Calculations on interstitial W at the Frank partial of interstitial type in Si (Fd-3m) (Burgers vector 1/3⟨111⟩, line along ⟨110⟩, fault plane (111), core structure: 5/7 ring, with every atom fourfold, one defect per 15.4 Å of line) with r²SCAN yield a W nearest-neighbour distance at the dislocation core (q = 0) of 2.31 angstrom, a net atomic charge of W at the dislocation core from Löwdin population analysis, charge state 0 of 0.16 e, a core-centre distance of the minimum-energy site, charge 0 of 0.9 angstrom and an excess Voronoi cell volume in the defect-free core at its preferred segregation site (charge state 0) of 1.5 %.
Calculations on W solute substituting for Cu at the 60° dislocation with Burgers vector 1/2⟨110⟩ in Cu (Fm-3m, cubic) (b = 1/2⟨110⟩, ξ ∥ ⟨110⟩, (111) glide plane, defect repeated periodically every 7.6 Å along the line) with GGA-PBEsol yield a dNN(W) at the dislocation core of 2.51 angstrom, a q_Löwdin(W) at the dislocation core of -0.57 e, a separation between the most favourable binding site and the centre of the dislocation core of 3.5 angstrom and an excess Voronoi cell volume at its preferred segregation site in the solute-free core of 5.9 %.